Computed values

Compound; Case; Theory; Remark; A_iso(⁶⁹Ga) [MHz]; Axial hyperfine coupling constant b of ⁶⁹Ga (with A∥ = a + 2b) [MHz]
GaN; Ge_Ga-Fe_Ga associate, charge +1, spin 5/2, about Cs symmetry, nucleus: Ga with 4 N at 1.94 to 1.95 Å, 3.19 Å from the atom with the most spin, mean of 2 alike; DD-PBE0 on HSE06 geometries; the isotropic part lacks core polarization; 7.00; 1.08